r2SCAN gives AcGa₃Sr (space group Cmcm) a CIELAB lightness L* of 74, a CIELAB a* of 2, a yellowness (b*) of 1 and a CIELAB chroma C* of 2.
r2SCAN gives Rh3SnB (space group P4/mbm) a CIELAB lightness L* of 81, a CIELAB a* of -2, a yellowness (b*) of 8 and a CIELAB chroma C* of 9.
r2SCAN+rVV10 predicts that Bi₅Pd₂Sr₄ (space group P2/m) has a CIELAB lightness L* of 74, a CIELAB a* of 0.00, a yellowness (b*) of -3 and a CIELAB chroma C* of 3.
r2SCAN predicts that InPdTiZn (space group F4̄3m) has a CIELAB lightness L* of 70, a CIELAB a* of 4, a yellowness (b*) of 1 and a CIELAB chroma C* of 4.
r2SCAN predicts that Sr2PbGe2 (space group Cmmm) has a CIELAB lightness L* of 69, a CIELAB a* of -1, a yellowness (b*) of -3 and a CIELAB chroma C* of 3.
r2SCAN predicts that Al₂Au₃Y (space group Cmmm) has a CIELAB lightness L* of 75, a CIELAB a* of 4, a yellowness (b*) of -2 and a CIELAB chroma C* of 5.
r2SCAN gives InMgNY₂ (space group P4/mmm) a CIELAB lightness L* of 72, a CIELAB a* of -2, a yellowness (b*) of -2 and a CIELAB chroma C* of 3.
r2SCAN gives HfIrPtZn (space group F4̄3m) a CIELAB lightness L* of 71, a CIELAB a* of 11, a yellowness (b*) of 7 and a CIELAB chroma C* of 13.
r2SCAN gives Co₂CrIn (space group Fm3̄m) a CIELAB lightness L* of 76, a CIELAB a* of 1, a yellowness (b*) of 1 and a CIELAB chroma C* of 1.
r2SCAN gives Ca₃Ga₂La (space group Pmc2₁) a CIELAB lightness L* of 79, a CIELAB a* of 0.00, a yellowness (b*) of 7 and a CIELAB chroma C* of 7.
r2SCAN gives Ir₃YZr₂ (space group P4/mmm) a CIELAB lightness L* of 74, a CIELAB a* of 1, a yellowness (b*) of 7 and a CIELAB chroma C* of 7.
r2SCAN predicts that Ga₃Y (space group R3̄m) has a CIELAB lightness L* of 86, a CIELAB a* of 0.00, a yellowness (b*) of 2 and a CIELAB chroma C* of 2.
r2SCAN predicts that Mg2Rh5SnP2 (space group P4/mbm) has a CIELAB lightness L* of 77, a CIELAB a* of -1, a yellowness (b*) of 4 and a CIELAB chroma C* of 4.
r2SCAN gives Pt₃Sb₂ (space group Ibam) a CIELAB lightness L* of 78, a CIELAB a* of 1, a yellowness (b*) of 3 and a CIELAB chroma C* of 4.
r2SCAN predicts that CPtZr₃ (space group Imma) has a CIELAB lightness L* of 73, a CIELAB a* of 0.00, a yellowness (b*) of 4 and a CIELAB chroma C* of 4.
r2SCAN predicts that dihafnium silicide (Hf₂Si) (space group I4/mcm) has a CIELAB lightness L* of 75, a CIELAB a* of 0.00, a yellowness (b*) of 3 and a CIELAB chroma C* of 3.